Simulation summary

formula & space group & system & functional & remark & result \\
\hline
rhombohedral SnInRh$_{3}$Se$_{2}$ & R-3m & hole transport & r²SCAN+SOC & The undoped crystal's own electrons and holes change the coefficient by 10 μV/K or more up to 10²⁰ per cm³ at 300 K, up to 10²¹ at 600 K and up to 10²¹ at 900 K, and the second set's often at heavier doping and lower temperature too. Those values, of which some even have their sign reversed, hang on the overlap, and on giving electrons and holes the same relaxation time. r2SCAN can close a real gap. HSE06 gives these bands no gap & Seebeck coefficient at 900 K and a carrier concentration of 1e+18 cm⁻³ -8 μV/K; Seebeck coefficient at 900 K and a carrier concentration of 1e+19 cm⁻³ -8 μV/K; Seebeck coefficient at 900 K and a carrier concentration of 1e+20 cm⁻³ -4 μV/K; Seebeck coefficient at 900 K and a carrier concentration of 1e+21 cm⁻³ 32 μV/K \\
monoclinic HgAg$_{2}$SiSe$_{3}$S & Cm & conduction electrons & r²SCAN+SOC & The undoped crystal's own electrons and holes change the coefficient by 10 μV/K or more up to 10¹⁸ per cm³ at 900 K, and the second set's often at heavier doping and lower temperature too. Those values hang on the gap, and on giving electrons and holes the same relaxation time. r2SCAN usually makes a gap too narrow. HSE06 gives these bands a gap of 1.21 eV & Seebeck coefficient at 900 K and a carrier concentration of 1e+18 cm⁻³ -335 μV/K; Seebeck coefficient at 900 K and a carrier concentration of 1e+19 cm⁻³ -262 μV/K; Seebeck coefficient at 900 K and a carrier concentration of 1e+20 cm⁻³ -138 μV/K \\
orthorhombic ordered Mg$_{0.5}$Zn$_{0.5}$S & Pmc2$_{1}$ & conduction electrons & r²SCAN+SOC & - & Seebeck coefficient at 900 K and a carrier concentration of 1e+18 cm⁻³ -460 μV/K; Seebeck coefficient at 900 K and a carrier concentration of 1e+19 cm⁻³ -266 μV/K; Seebeck coefficient at 900 K and a carrier concentration of 1e+20 cm⁻³ -105 μV/K \\
2H-AgInO2 & P63/mmc & electrons & HSE06+SOC & - & Seebeck coefficient at 900 K and a carrier concentration of 1e+18 cm⁻³ -497 μV/K; Seebeck coefficient at 900 K and a carrier concentration of 1e+19 cm⁻³ -302 μV/K; Seebeck coefficient at 900 K and a carrier concentration of 1e+20 cm⁻³ -130 μV/K \\
orthorhombic TaLa$_{3}$O$_{7}$ & Cmmm & conduction electrons & HSE06+SOC & - & Seebeck coefficient at 900 K and a carrier concentration of 1e+18 cm⁻³ -712 μV/K; Seebeck coefficient at 900 K and a carrier concentration of 1e+19 cm⁻³ -514 μV/K; Seebeck coefficient at 900 K and a carrier concentration of 1e+20 cm⁻³ -316 μV/K; Seebeck coefficient at 900 K and a carrier concentration of 1e+21 cm⁻³ -133 μV/K \\
MgGaAlTe4 & I-4 & holes & r²SCAN+SOC & - & Seebeck coefficient at 900 K and a carrier concentration of 1e+18 cm⁻³ 691 μV/K; Seebeck coefficient at 900 K and a carrier concentration of 1e+19 cm⁻³ 494 μV/K; Seebeck coefficient at 900 K and a carrier concentration of 1e+20 cm⁻³ 299 μV/K; Seebeck coefficient at 900 K and a carrier concentration of 1e+21 cm⁻³ 127 μV/K \\
C12H10Cl2HgN2O4 & P-1 & electrons & HSE06+SOC & The electrons are so heavy that they may hop rather than move in bands, which the calculation assumes & Seebeck coefficient at 900 K and a carrier concentration of 1e+18 cm⁻³ -761 μV/K; Seebeck coefficient at 900 K and a carrier concentration of 1e+19 cm⁻³ -563 μV/K; Seebeck coefficient at 900 K and a carrier concentration of 1e+20 cm⁻³ -365 μV/K; Seebeck coefficient at 900 K and a carrier concentration of 1e+21 cm⁻³ -171 μV/K \\
orthorhombic Cs$_{3}$OCl & Pnma & hole transport & r²SCAN+SOC & The holes are so heavy that they may hop rather than move in bands, which the calculation assumes & Seebeck coefficient at 900 K and a carrier concentration of 1e+18 cm⁻³ 876 μV/K; Seebeck coefficient at 900 K and a carrier concentration of 1e+19 cm⁻³ 678 μV/K; Seebeck coefficient at 900 K and a carrier concentration of 1e+20 cm⁻³ 479 μV/K; Seebeck coefficient at 900 K and a carrier concentration of 1e+21 cm⁻³ 282 μV/K \\
rhombohedral RbZn$_{2}$BO$_{3}$Cl$_{2}$ & R32 & conduction electrons & HSE06+SOC & - & Seebeck coefficient at 900 K and a carrier concentration of 1e+18 cm⁻³ -543 μV/K; Seebeck coefficient at 900 K and a carrier concentration of 1e+19 cm⁻³ -347 μV/K; Seebeck coefficient at 900 K and a carrier concentration of 1e+20 cm⁻³ -163 μV/K \\
tetragonal PdCs$_{2}$I$_{2}$Cl$_{4}$ & I4/mmm & conduction electrons & r²SCAN+SOC & The undoped crystal's own electrons and holes change the coefficient by 10 μV/K or more up to 10¹⁹ per cm³ at 900 K, and the second set's often at heavier doping and lower temperature too. Those values hang on the gap, and on giving electrons and holes the same relaxation time. r2SCAN usually makes a gap too narrow. HSE06 gives these bands a gap of 1.30 eV & Seebeck coefficient at 900 K and a carrier concentration of 1e+18 cm⁻³ -441 μV/K; Seebeck coefficient at 900 K and a carrier concentration of 1e+19 cm⁻³ -426 μV/K; Seebeck coefficient at 900 K and a carrier concentration of 1e+20 cm⁻³ -251 μV/K; Seebeck coefficient at 900 K and a carrier concentration of 1e+21 cm⁻³ -67 μV/K \\
tetragonal strontium titanate (SrTiO$_{3}$) & P4mm & conduction electrons & r²SCAN+SOC & - & Seebeck coefficient at 900 K and a carrier concentration of 1e+18 cm⁻³ -742 μV/K; Seebeck coefficient at 900 K and a carrier concentration of 1e+19 cm⁻³ -544 μV/K; Seebeck coefficient at 900 K and a carrier concentration of 1e+20 cm⁻³ -350 μV/K; Seebeck coefficient at 900 K and a carrier concentration of 1e+21 cm⁻³ -175 μV/K \\
monoclinic Zn$_{2}$Ge$_{3}$O$_{8}$ & C2/m & conduction electrons & r²SCAN+SOC & - & Seebeck coefficient at 900 K and a carrier concentration of 1e+18 cm⁻³ -479 μV/K; Seebeck coefficient at 900 K and a carrier concentration of 1e+19 cm⁻³ -284 μV/K; Seebeck coefficient at 900 K and a carrier concentration of 1e+20 cm⁻³ -115 μV/K \\
orthorhombic LiB$_{13}$C$_{2}$ & Imma & hole transport & r²SCAN+SOC & - & Seebeck coefficient at 900 K and a carrier concentration of 1e+18 cm⁻³ 706 μV/K; Seebeck coefficient at 900 K and a carrier concentration of 1e+19 cm⁻³ 508 μV/K; Seebeck coefficient at 900 K and a carrier concentration of 1e+20 cm⁻³ 316 μV/K; Seebeck coefficient at 900 K and a carrier concentration of 1e+21 cm⁻³ 167 μV/K \\
orthorhombic LaOSe & Cmce & conduction electrons & r²SCAN+SOC & The undoped crystal's own electrons and holes change the coefficient by 10 μV/K or more up to 10¹⁹ per cm³ at 900 K, and the second set's often at heavier doping and lower temperature too. Those values hang on the gap, and on giving electrons and holes the same relaxation time. r2SCAN usually makes a gap too narrow. HSE06 gives these bands a gap of 1.38 eV & Seebeck coefficient at 900 K and a carrier concentration of 1e+18 cm⁻³ -321 μV/K; Seebeck coefficient at 900 K and a carrier concentration of 1e+19 cm⁻³ -564 μV/K; Seebeck coefficient at 900 K and a carrier concentration of 1e+20 cm⁻³ -386 μV/K; Seebeck coefficient at 900 K and a carrier concentration of 1e+21 cm⁻³ -183 μV/K \\
triclinic BiY$_{3}$O$_{7}$ & P-1 & conduction electrons & HSE06+SOC & - & Seebeck coefficient at 900 K and a carrier concentration of 1e+18 cm⁻³ -610 μV/K; Seebeck coefficient at 900 K and a carrier concentration of 1e+19 cm⁻³ -412 μV/K; Seebeck coefficient at 900 K and a carrier concentration of 1e+20 cm⁻³ -222 μV/K; Seebeck coefficient at 900 K and a carrier concentration of 1e+21 cm⁻³ -68 μV/K \\
half-Heusler SnCoV & F-43m & conduction electrons & r²SCAN+SOC & The undoped crystal's own electrons and holes change the coefficient by 10 μV/K or more up to 10¹⁸ per cm³ at 600 K and up to 10¹⁹ at 900 K, and the second set's often at heavier doping and lower temperature too. Those values hang on the gap, and on giving electrons and holes the same relaxation time & Seebeck coefficient at 900 K and a carrier concentration of 1e+18 cm⁻³ -61 μV/K; Seebeck coefficient at 900 K and a carrier concentration of 1e+19 cm⁻³ -356 μV/K; Seebeck coefficient at 900 K and a carrier concentration of 1e+20 cm⁻³ -370 μV/K; Seebeck coefficient at 900 K and a carrier concentration of 1e+21 cm⁻³ -204 μV/K \\